Pr₂TiN₃ (C2/c, no. 15) by r2SCAN => theoretical density 6.59 g/cm3, decomposition energy ΔEd (compound minus competing phases) 56 meV per atom, density of states at the Fermi energy 0.32 per eV per atom
Zr₃As (P4/nmm, no. 129) by r2SCAN => theoretical density 6.50 g/cm3, decomposition energy ΔEd (compound minus competing phases) 303 meV per atom, cohesive energy of the solid 5.52 eV/atom, density of states at the Fermi energy 1.04 per eV per atom